Calculated properties

## Ba8Ge2AsP (I4/mmm)
HSE06 results
density of states within about 0.4 eV of the Fermi level: 0.460 states/eV per atom
shear modulus (Hill average): 12.75 GPa
Young's modulus (Hill average): 32.90 GPa
highest zone-centre vibration of the computed cell: 169.6 cm⁻¹
energy of mixing from Ba4GeP and Ba4GeAs in the P4/mmm structure: 0.463 meV/atom
Poisson's ratio (Hill average): 0.290

## TaMoZn4 (F-43m)
revTPSS results
formation energy: -0.13 eV/atom

## Sc4Nb4Sn3Ge (I4mm)
PET-OMAD-S (machine-learned potential) results
remark: doubtful: the cell and its end members may not have kept one structure
energy of mixing from ScNbGe and ScNbSn in the P4/nmm structure: 13.65 meV/atom

## Pt2SeS (Fmmm), -1.5% uniaxial strain along [100]
OFR2 results
volume: 19.8 Å³/atom

## K3Pr2YS6 (C2/m)
r2SCAN+SOC results
remark: doubtful: it includes the strain energy of another functional's geometry
energy of mixing from KPrS2 and KYS2 in the R-3m structure: 3.142 meV/atom

## MgHgZnTe3 (Pmm2)
r2SCAN results
lowest optical phonon at the zone centre (negative if imaginary): 21.61 cm⁻¹
mean lattice thermal conductivity at 300 K: 1.636 W/(m K)
mean lattice thermal conductivity at 300 K with a single isotope of each element: 1.662 W/(m K)

## Zn4S3Se (P-4m2), at 16 GPa
r2SCAN+D4+SOC results
volume: 17.3 Å³/atom

## GeBi4Te7 (P-3m1), -2.4% uniaxial strain along [11-20]
r2SCAN+rVV10 results
energy relative to the unstrained cell: 3.508 meV/atom
uniaxial stress, positive in tension: -1.409 GPa